Simulation summary

compound; space group; case; functional; result
In₂S₃ (indium sulfide); P2₁/m, no. 11; (100)-oriented surface, 12.4 Å thick layer; HSE; ionization potential 7.5 eV
intermetallic YbZnSn(10-10) surface; P6₃mc, no. 186; 15.9 Å thick layer; SOGGA; WF 4.3 eV